Simulation summary

monoclinic Nd2Zr3N3 (P21/m) / r²SCAN / formation energy from the elements: -1.42 eV per atom
cubic CuFe3O6 (Ia-3) / r²SCAN+U / formation energy from the elements: -1.37 eV per atom
rhombohedral Ag4P3 (R32) / r²SCAN+rVV10 / formation energy from the elements: 0.15 eV per atom
monoclinic Y2Cr2S5 (P21/c) / r²SCAN+rVV10 / formation energy from the elements: -1.72 eV per atom
Os2Si (Pnma) / r²SCAN / formation energy from the elements: -0.20 eV per atom
TiFe2As (I4/mmm) / r²SCAN / formation energy from the elements: -0.20 eV per atom
monoclinic V7Si4Se18 (C2/m) / r²SCAN+rVV10 / formation energy from the elements: -0.79 eV per atom
orthorhombic MnSe2 (Pnnm) / r²SCAN+rVV10 / formation energy from the elements: -0.60 eV per atom; vs experiment: MnSe2 (Pa-3): formation enthalpy -180.5 kJ/mol (single crystal, 298.15 K, recalculated from 630-760 K with estimated heat capacity, emf)
monoclinic Ba2MnAuTe2F3 (Cm) / r²SCAN+rVV10 / formation energy from the elements: -2.39 eV per atom
monoclinic SiB12C2 (Cm) / r²SCAN / formation energy from the elements: -0.07 eV per atom
rhombohedral ZnTiN2 (R-3m) / r²SCAN / formation energy from the elements: -0.95 eV per atom
MoSeF7 (P-3m1) / r²SCAN+U+rVV10 / formation energy from the elements: -2.10 eV per atom